La2Na2SbCl5 (I4/mmm), at 1 GPa by HSE06+D3(BJ) => calculated band gap 0.32 eV
ordered GeSe0.25Te0.75 (Pm) by B1WC (remark: doubtful: the step to a band edge, which was taken from another method's bands, may not hold here) => calculated band gap 0.91 eV
ordered Al0.5Ga0.5N (P3m1), -2.4% uniaxial strain along [11-20] by vdW-DF2 => calculated band gap 2.49 eV
Pd2B (Pnnm), +1.5% biaxial strain in the (001) plane by GAM => calculated band gap 0.00 eV
Co10VTa5 (Immm), +3% biaxial strain in the (001) plane, other dimensions held by HSE06 => calculated band gap 0.00 eV
C34H28N4 (C2/m), at 1.5 GPa by HSE06+D3(BJ) => calculated band gap 1.65 eV
Ir3RuO8 (Immm), -3% biaxial strain in the (100) plane, other dimensions held by vdW-DF => calculated band gap 0.00 eV
Sn4Cu2NbZr (Cm), at 4 GPa by HSE06 => calculated band gap 0.00 eV
barium metasilicate (BaSiO3) (P2_12_12_1) by M05 => calculated band gap 7.57 eV
CaPbSn2O6 (P4/mmm) by HSE06 => calculated band gap 3.27 eV
Bi2S2Se (R3m) by LDA (VWN) => calculated band gap 0.38 eV
In3Al4As6Sb (Imm2), on the lattice of Ga3Al4As6Sb by r2SCAN => calculated band gap 1.04 eV
carbon diselenide (CSe2) (Pnma), at 2 GPa by r²SCAN+D3(BJ) => calculated band gap 1.72 eV
LuLiCs2I6 (I4/mmm) by PBEsol+D3(BJ) => calculated band gap 3.24 eV
CuV3Sc2 (R-3m) by PBEsol => calculated band gap 0.00 eV
zincblende zinc(II) sulfide by HISS => calculated band gap 3.93 eV [experiment: band gap 3.6 eV (β, 0 K)]
In4B3P7 (Imm2), at 12 GPa by TM (remark: doubtful: the gap is so narrow that the bands may be crossed or inverted) => calculated band gap 0.11 eV
ordered AlP0.4As0.6 (I-4m2), at 2 GPa by HSE06 => calculated band gap 2.10 eV
IrCo8 (I4/mmm), at 16 GPa by r2SCAN => calculated band gap 0.00 eV
montroydite (HgO) (Pnma), -2.4% biaxial strain in the (010) plane by LMBJ => calculated band gap 2.41 eV [experiment: unstrained HgO (montroydite, Pnma): band gap 1.9 eV]
CuAgPdS4 (Imma), at 1.5 GPa by WC => calculated band gap 0.00 eV
Mg4CdSnS6 (P2/m), on the lattice of Mg4CdZnS6 by SCAN0 => calculated band gap 2.00 eV
IrF4 (Fdd2), -1% biaxial strain in the (100) plane by HSE06 => calculated band gap 1.76 eV
ordered ZrIn0.5Al0.25Ga0.25 (Cmmm), -2% biaxial strain in the (001) plane by r²SCAN+D3(BJ) => calculated band gap 0.00 eV